First-principles data

With LDA, we obtain for ZrHfN₂O (#107) (at 3 GPa) a theoretical band gap of 1.7 eV.
With HSE06, we obtain for Sr₂SeH₂ (#139) (lattice fixed to that of Sr₂TeH₂) a theoretical band gap of 3.1 eV.
Calculations on BiCa₂LiO (#123) with r²SCAN+D3(BJ) yield a theoretical band gap of 0.6 eV.
Calculations on Sr4Te3 (R-3m) with HSE06 yield a theoretical band gap of 0.0 eV.
With HSE06, we obtain for B₂NP (#115) (+2.4% equibiaxial strain in (110), other strain components zero) a theoretical band gap of 2.1 eV.
With WC, we obtain for AuAg (#129) a theoretical band gap of 0.0 eV.
Calculations on CaAgBi (P63mc) with HISS yield a theoretical band gap of 0.3 eV.
Calculations on Cr₂WTa (#225) with LDA yield a theoretical band gap of 0.0 eV.
With r²SCAN+D3(BJ), we obtain for Al₂SSe₂ (#9) a theoretical band gap of 3.3 eV.
With WC, we obtain for Ga₂In₃P₂As₃ (#5) (lattice fixed to that of In₃Ga₂P₂Sb₃) a theoretical band gap of 0.0 eV.
Calculations on Zn₂Au₃Sr (#191) with PBEsol+SOC yield a theoretical band gap of 0.0 eV.
Calculations on ScNa₂O₆Br (#148) (lattice fixed to that of Na₂ScO₆I) with DD-r²SCANH yield a theoretical band gap of 3.4 eV.
Calculations on PtSnNbS₆ (#156) with HSE06+D3(BJ) yield a theoretical band gap of 0.0 eV.
Calculations on NaCsGe₂H₆ (#6) with SCAN0 yield a theoretical band gap of 3.9 eV.
With DD-PBE0, we obtain for CsLiTe (P-6m2) a theoretical band gap of 3.2 eV.
Calculations on Tl2NaIrF6 (Fm-3m) (on the lattice of K2NaIrF6) with HSE06 yield a theoretical band gap of 3.7 eV.